First-principles data

AM05 gives Cu2AgAsSe4 in P-42m, No. 111 a DOS near E_F (about ±0.2 eV) of 0.637 states/eV per atom.
GGA-PBEsol predicts that V2AgO6 in P-1 has an atomic volume of 13.3 Å3/atom.
r2SCAN+SOC predicts that Zr4Ir4Si3Ge in Pm (-3% uniaxial strain along [100]) has a calculated bandgap of 0.00 eV.
r²SCAN predicts that Sn2PbSe2Te in Cmc21, No. 36 has a calculated bandgap of 0.47 eV.